Simulation summary

Crystal & Theory & Remark & Result \\
\hline
a-Si$_{0.24}$C$_{0.76}$:H (50 at.% H, 2.113 g/cm3) & r2SCAN+rVV10 & a learned potential made the glass & Young modulus 145 GPa; average nearest-neighbor bond length 1.732 Å; formation energy E$_{f}$ 0.0676 eV per atom; P 13 GPa \\
a-Si$_{2}$C$_{2}$N (2.852 g/cm3) & r2SCAN+rVV10 & a learned potential made the glass & Young modulus 270 GPa; average coordination number Z 3.61; average nearest-neighbor bond length 1.799 Å; formation energy E$_{f}$ -0.104 eV per atom; P -2.7 GPa \\
a-C:H (5 at.% H, 3.084 g/cm3) & r2SCAN+rVV10 & a learned potential made the glass & Young modulus 711 GPa; average coordination number Z 3.69; average nearest-neighbor bond length 1.520 Å; formation energy E$_{f}$ 0.553 eV per atom; P 12 GPa \\
amorphous Si55N31C14 at 2.762 g/cm³ & r2SCAN+rVV10 & a learned potential made the glass & Young modulus 218 GPa; average nearest-neighbor bond length 1.923 Å; formation energy E$_{f}$ -0.423 eV per atom; P -3.9 GPa \\
a-Si$_{0.143}$B$_{0.857}$:H (9 at.% H, 1.985 g/cm3) & r2SCAN+rVV10 & a learned potential made the glass & Young modulus 177 GPa; average coordination number Z 5.56; average nearest-neighbor bond length 1.859 Å; formation energy E$_{f}$ 0.223 eV per atom; P -5.4 GPa \\
a-B$_{3}$N$_{2}$ (2.518 g/cm3) & r2SCAN+rVV10 & a learned potential made the glass & Young modulus 304 GPa; average coordination number Z 3.60; average nearest-neighbor bond length 1.552 Å; formation energy E$_{f}$ -0.660 eV per atom; P 2.5 GPa \\
a-B$_{0.421}$C$_{0.274}$N$_{0.305}$:H (5 at.% H, 2.965 g/cm3) & r2SCAN+rVV10 & a learned potential made the glass & Young modulus 484 GPa; average coordination number Z 3.75; average nearest-neighbor bond length 1.555 Å; formation energy E$_{f}$ -0.271 eV per atom; P 15 GPa \\
amorphous carbon (3.464 g/cm3) & r2SCAN+rVV10 & a learned potential made the glass & Young modulus 1010 GPa; average coordination number Z 3.95; average nearest-neighbor bond length 1.528 Å; formation energy E$_{f}$ 0.580 eV per atom; P 19 GPa \\
a-Si$_{0.493}$N$_{0.507}$:H (27 at.% H, 2.754 g/cm3) & r2SCAN+rVV10 & a learned potential made the glass & Young modulus 181 GPa; average nearest-neighbor bond length 1.762 Å; formation energy E$_{f}$ -0.663 eV per atom; P 5.8 GPa \\
a-SiC$_{1.4}$N$_{0.457}$ (2.372 g/cm3) & r2SCAN+rVV10 & a learned potential made the glass & Young modulus 183 GPa; average coordination number Z 3.38; average nearest-neighbor bond length 1.770 Å; formation energy E$_{f}$ 0.139 eV per atom; P -4.9 GPa \\
a-B-N-C (45 at.% N and 10 at.% C, balance B, 1.925 g/cm3) & r2SCAN+rVV10 & a learned potential made the glass & Young modulus 143 GPa; average coordination number Z 3.02; average nearest-neighbor bond length 1.471 Å; formation energy E$_{f}$ -0.731 eV per atom; P -1.4 GPa \\
a-C:H (22 at.% H, 2.841 g/cm3) & r2SCAN+rVV10 & a learned potential made the glass & Young modulus 568 GPa; average coordination number Z 3.71; average nearest-neighbor bond length 1.509 Å; formation energy E$_{f}$ 0.427 eV per atom; P 20 GPa \\
amorphous C66B34 at 2.777 g/cm³ & r2SCAN+rVV10 & a learned potential made the glass & Young modulus 464 GPa; average coordination number Z 3.99; average nearest-neighbor bond length 1.589 Å; formation energy E$_{f}$ 0.474 eV per atom; P 8.8 GPa \\
a-C-B-N (18 at.% B and 17 at.% N, balance C, 2.652 g/cm3) & r2SCAN+rVV10 & a learned potential made the glass & Young modulus 386 GPa; average coordination number Z 3.30; average nearest-neighbor bond length 1.484 Å; formation energy E$_{f}$ 0.204 eV per atom; P 5.2 GPa \\
a-SiN$_{0.538}$ (2.804 g/cm3) & r2SCAN+rVV10 & a learned potential made the glass & Young modulus 184 GPa; average coordination number Z 3.67; average nearest-neighbor bond length 2.004 Å; formation energy E$_{f}$ -0.479 eV per atom; P 2.1 GPa \\
a-SiB$_{1.577}$N$_{1.269}$ (2.027 g/cm3) & r2SCAN+rVV10 & a learned potential made the glass & Young modulus 121 GPa; average nearest-neighbor bond length 1.771 Å; formation energy E$_{f}$ -0.465 eV per atom; P -1.8 GPa \\
amorphous H50Si23C15N12 at 2.273 g/cm³ & r2SCAN+rVV10 & a learned potential made the glass & Young modulus 126 GPa; average nearest-neighbor bond length 1.819 Å; formation energy E$_{f}$ -0.201 eV per atom; P 12 GPa \\
a-C:H (40 at.% H, 1.737 g/cm3) & r2SCAN+rVV10 & a learned potential made the glass & Young modulus 101 GPa; average coordination number Z 3.27; average nearest-neighbor bond length 1.448 Å; formation energy E$_{f}$ 0.161 eV per atom; P 4.8 GPa \\
a-Si$_{0.303}$C$_{0.47}$N$_{0.227}$:H (34 at.% H, 2.507 g/cm3) & r2SCAN+rVV10 & a learned potential made the glass & Young modulus 203 GPa; average coordination number Z 3.67; average nearest-neighbor bond length 1.724 Å; formation energy E$_{f}$ -0.207 eV per atom; P 8.3 GPa \\
a-C-B (35 at.% B, balance C, 2.890 g/cm3) & r2SCAN+rVV10 & a learned potential made the glass & Young modulus 521 GPa; average coordination number Z 4.08; average nearest-neighbor bond length 1.596 Å; formation energy E$_{f}$ 0.483 eV per atom; P 11 GPa \\
amorphous C52B31N17 at 2.727 g/cm³ & r2SCAN+rVV10 & a learned potential made the glass & Young modulus 412 GPa; average coordination number Z 3.45; average nearest-neighbor bond length 1.516 Å; formation energy E$_{f}$ 0.0793 eV per atom; P 7.2 GPa \\